Computed values

At the DFT-r2SCAN level, A15 trichromium silicide shows a maximum local magnetic moment of 1.01 μ_B, a saturation magnetisation μ_0M_s of 0.00 T, a magnitude of the spin polarisation P at the Fermi energy of 0.00 % and an energy advantage of parallel spin alignment over the best alternative arrangement of -8 meV per magnetic atom.

According to r2SCAN+rVV10, I4/mmm In(101) on R-3m CuAlO2(11-20), fit 3 has a minimum interfacial distance of 2.44 Å and an interface dipole potential step ΔV of 0.325 eV.

According to r2SCAN+rVV10, cubic ZnGa2O4(100) grown on tetragonal Ba3TiS5(001) has a work of separation (WoS) of 1.62 J m-2, a minimum interfacial distance of 2.33 Å and an interface dipole potential step ΔV of 0.484 eV.

According to r2SCAN+rVV10 with HSE06 band edges, an orthorhombic CuSe2(010) contact on rhombohedral Al2O3(01-12) (remark: this method failed a lab check: a barrier's change between two metals on one substrate) has an electron Schottky barrier of 5.43 eV and a hole Schottky barrier of 2.77 eV.

According to r2SCAN+rVV10, ThCuSn (space group P63/mmc) has a density ρ of 9.77 g/cm3, an energy relative to competing phases of 17 meV/atom, an energy of cohesion of 5.16 eV atom⁻¹ and a Fermi-level density of states of 0.93 per eV per atom.

At the DFT-r2SCAN level, Zr4Lu3O12 (space group R3, No. 146) (remark: the magnetic order is undecided) shows a maximum local magnetic moment of 0.11 μ_B, a saturation magnetisation μ_0M_s of 0.05 T and a magnitude of the spin polarisation P at the Fermi energy of 90 %.

According to r2SCAN+rVV10, cubic NaCl(100) grown on tetragonal Ba2OTe(001) has a work of separation (WoS) of 0.258 J m-2, a minimum interfacial distance of 3.27 Å and an interface dipole potential step ΔV of -0.196 eV.

At the r2SCAN+rVV10 with HSE06 band edges level, P63/mmc C(0001) on R-3c InF3(01-12), fit 2 (remark: this method failed a lab check: a barrier's change between two metals on one substrate) shows an electron Schottky barrier of 0.179 eV and a hole Schottky barrier of 6.26 eV.

According to r2SCAN+rVV10, a BiTeCl/PdS2 van der Waals heterostructure has an E_bind of 11.2 meV/Å^2, an interlayer distance of 3.18 Å and a potential step due to the interface dipole of -0.00949 eV.

At the r2SCAN+rVV10 with HSE06 band edges level, the rhombohedral CuAlO2(11-20)/rhombohedral AgScO2(0001) heterojunction, lattice match 3 shows a hole barrier from CuAlO2 into AgScO2 of -1.11 eV and an electron barrier from AgScO2 into CuAlO2 of -1.13 eV.

According to r2SCAN+rVV10 with HSE06 band edges, the cubic KCl(100)/cubic LaP(100) heterojunction has a hole barrier from KCl into LaP of -4.42 eV and an electron barrier from LaP into KCl of 2.09 eV.

According to r2SCAN+rVV10, cubic BaSnO3(100) grown on cubic Cu2O(110), lattice match 2 has a minimum interfacial distance of 1.92 Å and an interface dipole potential step ΔV of 0.181 eV.